Within HSE06 hybrid DFT, MgB2C6 [P21/c] is found to have a calculated least direct gap of 0.95 eV.